According to r2SCAN, Al1 N1 Sr1 in P4/nmm, tetragonal (remark: without LO-TO splitting) has a highest zone-center phonon of 801 cm⁻¹.

At the MACE-MPA-0 (machine-learned potential) level, epsilon-Cu3Sn in Pmmn, orthorhombic (sheared by +4.5% between the [010] and [100] axes) (remark: without LO-TO splitting) shows a highest zone-center phonon of 198 cm⁻¹.

According to HSE06, PdCuO2 in R-3m (remark: without LO-TO splitting) has a highest zone-center phonon of 606 cm⁻¹.

At the PBEsol level, Al2SSe2 in I41md (remark: without LO-TO splitting) shows a highest zone-center phonon of 496 cm⁻¹.